Computed values

formula	symmetry	theory	elastic constant (C46) [GPa]
VPd2Au6	C2/m	DFT (r2SCAN)	-0.3